According to optB88-vdW//rev-vdW-DF2, SiH₃ on δ-Ni₂Si(100) in the b < a < c setting, Ni-terminated, precovered with Si (13.4 nm⁻²) (in-plane cell area 1.05 nm²) (remark: the same calculation in rev-vdW-DF2 missed its lab check on clean surfaces; the surface itself rearranges) has a ΔE_form (ref. SiH₄(g) and H₂(g)) of -0.87 eV and a ΔE_ads relative to the clean surface (positive = weaker adsorption) of 0.77 eV.
According to HSE06 on r²SCAN geometries, an H atom (of a hydroxyl; nearest O at 0.980 and 1.73 Å; its O has Ga at 2.10 Å (which has 6 O), In at 2.13 Å (6 O), In at 2.33 Å (5 O)) at interstitial H (charge +1; as a hydroxyl; nearest metals Ga at 2.3 Å, In at 2.4 Å, Ga at 2.5 Å, In at 2.7 Å and Ga at 2.8 Å) in amorphous In-Ga-O with In:Ga = 1:5 (remark: such values missed their lab check, which had only other elements; a learned potential made the glass) has a ²H quadrupolar coupling constant (C_Q) of 0.238 MHz and an EFG asymmetry parameter η of 0.12.
At the RPBE level, interstitial F at the Σ3 (112)[1-10] symmetric tilt grain boundary in L12 Al3Sc (solute concentration per unit boundary area: 0.61 nm⁻²) (remark: not checked against measurements) shows an E_seg at the most stable site vs. the same site type in bulk Al₃Sc (negative if bound) of -1.01 eV.
According to r2SCAN meta-GGA, one added atom of indium in nickel silicide (NiSi) in No. 62 (on a Ni site, having kicked out the Ni atom) has an In Bader charge of 0.53 e, a local magnetic moment on In of 0 μB, a relaxation volume of 27.4 Å^3, a d_min(In-Ni) of 2.48 Å and a d_min(In-Si) of 2.53 Å.
At the HSE06 hybrid DFT level, a Si antisite on the Hf site adjacent to H at an interstitial site in HfSiO₄ in No. 141 (defect charge 0, electron spin 1/2, point symmetry ~C1) (remark: this charge is never the stable one) shows a total spin population on the H atoms of 0.10 electrons, a total spin population on the Hf atoms of 0.00 electrons, a total spin population on the O atoms of 0.32 electrons and a total spin population on the Si atoms of 0.57 electrons.
At the r²SCAN on HSE06 geometries level, C on O's site next to C on O's site in HfZrO4 in Pc (polar orthorhombic phase, Hf and Zr in alternate (001) planes, charge +1, spin 1/2, on the O site with 2 Hf and 2 Zr at a mean 2.19 Å and the O site with 2 Hf and 2 Zr at a mean 2.19 Å, about C1 symmetry, nucleus: Hf with 6 O at 2.03 to 2.26 Å and 1 C at 2.43 Å, 2.43 Å from the atom with the most spin) (remark: this charge is never the stable one) shows a N↑ − N↓ in the atom's Voronoi cell of 0.006 electrons.
At the r2SCAN meta-GGA level, an In atom (bonded to 6 O; 3.26 Å from the defect) at an O vacancy holding two H (charge 0; as two H on metals; the missing O was bonded to 1 In and 2 Ga; nearest metals Ga at 2.0 Å, In at 2.1 Å, Ga at 2.5 Å, In at 3.0 Å and Ga at 3.4 Å) in amorphous In-Ga-Zn-O (In:Ga:Zn = 2:3:1) (remark: not checked against measurements; a learned potential made the glass; with the core hole its sign may differ) shows a ΔEB(In 1s, initial state) with respect to the pristine-film In average of 0.09 eV and an initial-state In 1s core-level binding energy shift relative to the same atom in the defect-free structure of 0.18 eV.
According to r²SCAN+rVV10 on rev-vdW-DF2 geometries, an ordered monolayer of the thiol C11H24OS (R-SH → RS* + ½ H2, R = 11-hydroxyundecyl) on bare (111)-oriented aluminum surface (coverage 4.15 molecules nm⁻², 2 per surface cell) (remark: not checked against measurements; a thicker slab binds a little more weakly) has a monolayer formation energy per molecule from the uncoated substrate and the vapor (negative values favorable) of -2.09 eV.
According to PBEsol on rescaled r²SCAN geometries, C at an interstitial site in hafnium nitride (HfN) in No. 225 (lowest-energy site, diamond reference for C) (remark: not checked against measurements) has an E_sol (no ZPE) of 4.36 eV.
At the HSE06 hybrid DFT level, interstitially incorporated Ge close to where the HfO₂/SiO₂ stack meets a strained Si₀.₇₅Ge₀.₂₅(001) layer pseudomorphic to Si (0.3 Å into the Si0.75Ge0.25 from interface 4, the lower (001) face of Si0.75Ge0.25 against SiO2, bonded to 3 Ge + 2 Si at charge +2, bonded to 1 Ge + 1 H + 1 Si at charge -1) (remark: one site in one model; this method missed its lab check) shows an isotropic 73Ge hyperfine parameter at the most spin-polarized atom in charge state +1 of 16.5 MHz.
At the r²SCAN+rVV10//rev-vdW-DF2 level, the reaction Ni(tmeda)Cl* + AlH(CH3)2Cl* → Ni(tmeda)(CH3)Cl* + AlH(CH3)Cl* on Al-terminated Ni2Al3(10-11) (tmeda: tetramethylethylenediamine) (remark: the same calculation in rev-vdW-DF2 missed its lab check; the barrier may be far too high, as the path may not begin at the reactant's lowest pose) shows a transition-state energy relative to the separately adsorbed reactants of 2.06 eV.
At the GGA-PBEsol level, N migration along the Σ5 (310)[001] symmetric tilt grain boundary in fcc Rh (remark: the same calculation in r2SCAN missed its lab check) shows a Q along [001] (formation + migration) of 0.55 eV, a Q along [1-30] (formation + migration) of 1.00 eV, an activation energy in the easiest direction minus the bulk value of -0.84 eV and an activation energy in the easiest direction minus the bulk value, plus the segregation energy of -2.15 eV.
At the r²SCAN-D4/SMD//B3LYP-D4 level, the formation of CdBr(OH)(H₂O)₂ and TeH₂ from HBr and Cd(OH)(TeH)(H₂O)₂ in aqueous solution (1 M undissociated species in pure water, implicit solvent only) (remark: checked against only a few measurements) shows a reaction free energy at 25 °C of -31.4 kJ/mol.
According to r2SCAN meta-GGA, an O atom (bonded to 2 In and 2 Ga at 1.93 to 2.24 Å) in amorphous In-Ga-O with In:Ga = 3:1 (undefected host, quenched structure no. 7) (remark: such values missed their lab check; a learned potential made the glass) has a ¹⁷O C_Q of 1.96 MHz and an EFG asymmetry parameter η of 0.15.
At the r2SCAN meta-GGA level, an O atom (bonded to 3 Ga; 2.70 Å from the defect) at an O vacancy (charge +2; the missing O was bonded to 3 Ga; nearest metals Ga at 1.6 Å, Ga at 2.3 Å, Ga at 3.0 Å, Ga at 3.2 Å and Ga at 3.3 Å) in amorphous In-Ga-Zn oxide (In:Ga:Zn = 1:4:1) (remark: such values missed their lab check; a learned potential made the glass; includes a lasting rearrangement of the glass) shows a ¹⁷O C_Q of 5.51 MHz and an EFG asymmetry parameter η of 0.10.
According to LAK on r²SCAN geometries, an O atom (bonded to 2 In and 1 Ga; to 3 In and 1 Ga without the defect; 2.37 Å from the defect) at an O vacancy (charge +2; the missing O was bonded to 2 In and 1 Ga; nearest metals Ga at 2.1 Å, In at 2.4 Å, In at 2.4 Å, Zn at 2.9 Å and In at 3.5 Å) in amorphous In-Ga-Zn-O (In:Ga:Zn = 10:1:1) (remark: such values missed their lab check; a learned potential made the glass) has a ¹⁷O C_Q of 4.55 MHz.
At the PBE0-D3(BJ)//ωB97X-D3(BJ) level, the gas-phase dissociative ionization e⁻ + SeH(NHtBu) → Se(NHtBu)⁺ + H + 2 e⁻ (remark: not checked against measurements) shows a minimum energy thermochemically required for the reaction at 0 K of 10.41 eV.
At the HSE06 on r²SCAN geometries level, an O atom (bonded to 2 In and 1 Ga at 1.83 to 2.15 Å) in amorphous In-Ga-O with In:Ga = 2:1 (undefected host, quenched structure no. 3) (remark: such values missed their lab check; a learned potential made the glass) shows a ¹⁷O C_Q of 3.76 MHz.
According to GGA-PBEsol, Ruddlesden-Popper Sr5Zr4O13 (stress-free, space group Cmc21, the ideal Ruddlesden-Popper cell's axes a ≤ b) (remark: the same calculation in r2SCAN+rVV10 missed its lab check; the cell is polar, so this may be a frozen ferroelectric's response) has an ω_soft (E ∥ a) of 138 cm⁻¹, a soft TO mode frequency for E ∥ b of 138 cm⁻¹, a soft-mode frequency ωs in the c direction of 125 cm⁻¹, a fractional soft-mode contribution to ε_ion along a of 0.16, a proportion of the ionic dielectric response along b arising from the soft phonon of 0.16 and a fraction of the c-axis ionic permittivity due to the soft mode of 0.12.
According to r²SCAN+rVV10, a single titanium adatom at an A-type step, with its square microfacet, on Hf(0001) (remark: this method missed its lab check on metal adatoms; the program warned about an electronic state; the slab's magnetism may be an artefact) has an adatom binding energy at the foot of the step, relative to the free atom (negative if bound) of -4.584 eV.
At the HISS level, a Si dangling bond (backed by three C) near the interface of SiO2 on 4H-SiC(11-20) (0.8 Å into the 4H-SiC from interface 1, total charge +1, reaction: Si-H + H on an anion → bare Si + H2) (remark: one path at one site in one model; the H2 is bound to the site; the same calculation in HSE06 missed its lab check) shows a forward reaction barrier of 1.03 eV, an Ea,rev of 0.14 eV and an EFS − EIS of 0.89 eV.
At the binary-encounter-Bethe (BEB) theory on G0W0 levels//ωB97X-D3(BJ) level, gaseous SiH3 (name: silyl radical) (remark: not checked against measurements) shows a Maxwellian electron-impact ionization rate coefficient at Te = 2 eV of 2.3e-16 m³/s, a Maxwellian electron-impact ionization rate coefficient at Te = 3 eV of 1.6e-15 m³/s, a Maxwellian electron-impact ionization rate coefficient at Te = 5 eV of 9.2e-15 m³/s and a Maxwellian electron-impact ionization rate coefficient at Te = 10 eV of 4.2e-14 m³/s.
At the DD-PBE0 on HSE06 geometries level, Sc on Hf's site next to Zr on Hf's site in monoclinic HfO2 in P21/c (charge +1, spin 1, about C1 symmetry, nucleus: O with 2 Hf at 2.16 to 2.26 Å and 1 Sc at 2.19 Å, 2.73 Å from the atom with the most spin) shows a ¹⁷O A_iso of -24.3 MHz, a ¹⁷O dipolar hyperfine coupling T (A∥ = a_iso + 2T) of -56.4 MHz, a ¹⁷O quadrupolar coupling constant CQ of -13.1 MHz and a N↑ − N↓ in the atom's Voronoi cell of 0.792 electrons.
According to HISS, a substitutional Ge impurity adjacent to a substitutional Te impurity in diamond cubic Si in No. 227 (net magnetization 1 μB (q = +1), 0 μB (q = 0)) (remark: depends on the cell's size; such values missed their lab check) has a Franck–Condon relaxation energy in charge state +1 after a vertical transition from charge state 0 of 0.01 eV, a Huang-Rhys parameter for charge state +1, from the relaxed geometry of charge state 0 of 0.50, an effective phonon energy ħΩ in charge state +1, along the +1/0 configuration coordinate of 29 meV, a Franck–Condon relaxation energy in charge state 0 after a vertical transition from charge state +1 of 0.01 eV, a Huang-Rhys parameter for charge state 0, from the relaxed geometry of charge state +1 of 0.48 and an effective phonon energy ħΩ in charge state 0, along the +1/0 configuration coordinate of 28 meV.